DFT results

Within optB86b-vdW, a bilayer of α-In2Se3-type Al2Se3 (fourfold side down) on α-In2Se3-type Al2Se3 (fourfold side up) sliding from AcBbA BcCaB to AcBbA CaAbC stacking (sites lettered from the bottom, anions in capitals) (remark: not checked against measurements; sensitive to the choice of valence shells) is found to have an E_DW (shear wall, FK model) of 0.708 eV/nm, a line energy of a tensile domain wall in the Frenkel-Kontorova model of 1.202 eV/nm and a width of a tensile domain wall in the Frenkel–Kontorova model of 7.98 nm.
Within DFT (LDA), a parallel MoSi2N4 bilayer sliding from AbBcBbA BcCaCcB to AbBcBbA CaAbAaC stacking (at 1 GPa vertical pressure, sites listed from the bottom up, capitals for anions) (remark: not checked against measurements) is found to have an E_DW (shear wall, FK model) of 1.700 eV/nm, a line energy of a tensile domain wall in the Frenkel-Kontorova model of 2.877 eV/nm and a width of a tensile domain wall in the Frenkel–Kontorova model of 11.11 nm.
Within r2SCAN+rVV10, a 180°-twisted (antiparallel) CdCl2 bilayer whose stacking slides from AbC AcB to AbC BaC (stacking listed bottom to top, anions in uppercase) (remark: not checked against measurements) is found to have an E_DW (shear wall, FK model) of 0.409 eV/nm, a line energy of a tensile domain wall in the Frenkel-Kontorova model of 0.702 eV/nm and a width of a tensile domain wall in the Frenkel–Kontorova model of 4.78 nm.
Within rev-vdW-DF2, a parallel-oriented bilayer of GaSe-type InS sliding with AbbA BccB as the initial and AbbA CaaC as the final stacking (stacking listed bottom to top, anions in uppercase) (remark: not checked against measurements) is found to have an E_DW (shear wall, FK model) of 0.670 eV/nm, a line energy of a tensile domain wall in the Frenkel-Kontorova model of 1.120 eV/nm and a width of a tensile domain wall in the Frenkel–Kontorova model of 5.53 nm.
In2S3 bilayer of the α-In2Se3 type, fourfold faces on the outside, going from AbBcA BaCcB to AbBcA CbAaC stacking by sliding (ε_biaxial = +4%, registry given bottom first, anions in caps) was studied in DFT (LDA) (remark: not checked against measurements), where its E_DW (shear wall, FK model) equals 0.829 eV/nm, its line energy of a tensile domain wall in the Frenkel-Kontorova model equals 1.467 eV/nm and its width of a tensile domain wall in the Frenkel–Kontorova model equals 4.69 nm.
a parallel bilayer of H-WTe2 sliding from AbA BcB to AbA CaC stacking (sites lettered from the bottom, anions in capitals) was studied in r2SCAN+rVV10 (remark: not checked against measurements), where its E_DW (shear wall, FK model) equals 0.883 eV/nm, its line energy of a tensile domain wall in the Frenkel-Kontorova model equals 1.373 eV/nm and its width of a tensile domain wall in the Frenkel–Kontorova model equals 6.23 nm.
Within rev-vdW-DF2, a parallel MoGe2N4 bilayer sliding from AbBcBbA BcCaCcB to AbBcBbA CaAbAaC stacking (stacking listed bottom to top, anions in uppercase) (remark: not checked against measurements) is found to have an E_DW (shear wall, FK model) of 1.501 eV/nm, a line energy of a tensile domain wall in the Frenkel-Kontorova model of 2.564 eV/nm and a width of a tensile domain wall in the Frenkel–Kontorova model of 10.78 nm.
Within optB86b-vdW, a 180°-twisted (antiparallel) MgI2 bilayer whose stacking slides from AbC AcB to AbC BaC (stacking listed bottom to top, anions in uppercase) (remark: not checked against measurements; sensitive to the choice of valence shells) is found to have an E_DW (shear wall, FK model) of 0.440 eV/nm, a line energy of a tensile domain wall in the Frenkel-Kontorova model of 0.723 eV/nm and a width of a tensile domain wall in the Frenkel–Kontorova model of 5.34 nm.